r2SCAN+rVV10//rev-vdW-DF2 run on dissociation of cyclo[C(CCH)CCHCHCHCH]* into cyclo[C(C)CCHCHCHCH]* and CH* on Mo(110) (remark: the same calculation in rev-vdW-DF2 missed its lab check) finished: intrinsic activation energy of the surface step, from the adsorbed reactant = 1.16 eV